Compound & Case & Functional & IP [eV] \\
\hline
ZrSe2Cl2 & sheet & v2-sregTM & 6.05 \\